Calculated properties

formula  symmetry  system  functional  remark  result
Co10B4CTe  I422  -2% biaxial strain in the (001) plane  PBE  -  volume 9.2 Å^3/atom
InAl5N5P  P3m1  -  MACE-MPA-0 (machine-learned potential)  -  softest optical mode frequency at q = 0 (negative if unstable) 56.34 1/cm
FePd  Pm-3m  -  r²SCAN  not the ground state  volume 14.0 Å^3/atom
Sr2ZrSnO6  Fm-3m  -  PBEsol  -  theoretical density 5.811 g/cc; mean nearest-neighbor separation 2.212 Å; lattice parameter a 8.193 Å; average distance from the Zr site to its 6 nearest neighbors 2.057 Å
AuCuIn  F-43m  -  r²SCAN  -  electronic DOS in a window of about ±0.2 eV centered on the Fermi energy 0.378 states/eV per atom
Ta2W2Se5Te3  P3m1  under biaxial strain of -0.75% in the (0001) plane  PBE+D3(BJ)  -  elastic strain energy 0.924 meV per atom; mean in-plane normal stress in the tension-positive convention -0.911 GPa
HfTiCN  P3m1  -  PW91  -  volume 11.2 Å^3/atom
Hf2TiO6  P-3m1  at 10 GPa  PBEsol  -  volume 9.8 Å^3/atom
ordered CuSe0.25Te0.75  P4mm  -  LDA (VWN)  -  computed band gap Eg 0.00 eV
Au2BaSnO4  P-3m1  at the lattice parameters of Au2PbSnO4  PBE  -  mean nearest-neighbor separation 2.066 Å; average distance from the Ba site to its 6 nearest neighbors 2.545 Å
InGa2AsSb2  I-4m2  -  PBEsol  -  Hill-averaged shear modulus GH 27.16 GPa; VRH-averaged elastic modulus E 69.42 GPa; C11 91.16 GPa; C12 25.76 GPa; C13 39.19 GPa; C33 78.72 GPa
SrCaTi2O6  I-42m  -  PBEsol  -  computed band gap Eg 2.20 eV